DFT results

Al4Ga2N5As (space group P3m1) by PET-OMat-S (machine-learned potential) → shear modulus (VRH average) 60.43 GPa, Young's modulus (Voigt–Reuss–Hill average) 158.8 GPa, elastic modulus C11 240.0 GPa, elastic modulus C12 65.58 GPa, elastic modulus C13 120.8 GPa, elastic modulus C33 187.3 GPa
Ti3Rh2Cu (space group P-3m1) by MACE-MPA-0 (machine-learned potential) → mean atomic volume 14.9 Å³/atom
Rh2RuHf3 (space group P4/mmm), at 8 GPa by PET-OMat-S (machine-learned potential) → mean atomic volume 16.6 Å³/atom
GaIn2Mg3Ca3 (space group P-62m) by DFT (PBEsol) → mean atomic volume 25.6 Å³/atom
Si2H4O2SSe (space group Pc), at 2 GPa by r2SCAN+D3(BJ) → theoretical electronic band gap 3.49 eV
Y6HgIn5 (space group Cmmm) by DFT (PBEsol) → DOS within ~0.4 eV of E_F 0.620 states/eV per atom
KAsH4 (space group C2) by DFT (PBEsol) (remark: without LO-TO splitting) → top zone-centre optical mode 2054 cm-1
Cr2Sr2O5 (space group Pmmm), on the lattice of Sr2Ti2O5 by optPBE-vdW → net magnetization 0.58 Bohr magnetons per atom